Within PBEsol ΔSCF on r2SCAN+rVV10 geometries, a surface Hf atom (bonded to 6 O, and to O of the adsorbate; 1.3 Å below the adsorbate-free surface's top heavy atom; one of 2 alike) beside reacted acetylacetone (enol) (split into C5H7O2 (on Hf) and H (on O)) on bare monoclinic HfO2(-111) (coverage 0.76 per nm²) (remark: its lab check passed, but had no case like this; its calibration, in a metal, may not carry over; other products may be lower; less sure for a transition metal in a compound) is found to have a core-level Hf 4f7/2 binding energy (from the vacuum level of the adsorbate-free surface, calibrated to one measured line) of 21.32 eV.